DFT results

LuHfCu3Al intermetallic (P63mc) / DFT (r2SCAN) / smallest principal value of the plasma frequency tensor 2.97 eV / largest plasma energy ħω_p along any direction 3.87 eV / RMS Fermi velocity v_F,rms 2.97 10⁵ m/s / resistivity scaling figure of merit ρ_0 × λ 15.3 10⁻¹⁶ Ω m² / resistivity × electron MFP, best axis 11.9 10⁻¹⁶ Ω m² / resistivity–mean free path product along the least favorable axis 17.9 10⁻¹⁶ Ω m²
MnRuAl intermetallic (Cmmm) / DFT (r2SCAN) / smallest principal value of the plasma frequency tensor 2.59 eV / largest plasma energy ħω_p along any direction 4.05 eV / RMS Fermi velocity v_F,rms 3.42 10⁵ m/s / resistivity scaling figure of merit ρ_0 × λ 19.2 10⁻¹⁶ Ω m² / resistivity × electron MFP, best axis 12.1 10⁻¹⁶ Ω m² / resistivity–mean free path product along the least favorable axis 27.0 10⁻¹⁶ Ω m²
ThIr3Si2 (thorium iridium silicide) (P6/mmm) / DFT (r2SCAN) / smallest principal value of the plasma frequency tensor 3.08 eV / largest plasma energy ħω_p along any direction 9.24 eV / RMS Fermi velocity v_F,rms 9.29 10⁵ m/s / resistivity scaling figure of merit ρ_0 × λ 14.0 10⁻¹⁶ Ω m² / resistivity × electron MFP, best axis 6.1 10⁻¹⁶ Ω m² / resistivity–mean free path product along the least favorable axis 40.1 10⁻¹⁶ Ω m²
distorted rutile molybdenum dioxide / DFT (r2SCAN) / smallest principal value of the plasma frequency tensor 1.80 eV / largest plasma energy ħω_p along any direction 2.80 eV / RMS Fermi velocity v_F,rms 4.01 10⁵ m/s / resistivity scaling figure of merit ρ_0 × λ 33.4 10⁻¹⁶ Ω m² / resistivity × electron MFP, best axis 25.3 10⁻¹⁶ Ω m² / resistivity–mean free path product along the least favorable axis 58.1 10⁻¹⁶ Ω m²